Calculated properties

PBE0-D3(BJ)//ωB97X-D3(BJ) predicts that dissociative electron attachment to gas-phase WS producing W⁻ and S (remark: not checked against measurements; includes a large, rough spin-orbit shift; a ground state's spin is unsure) has a thermochemical threshold energy at 0 K of 3.97 eV.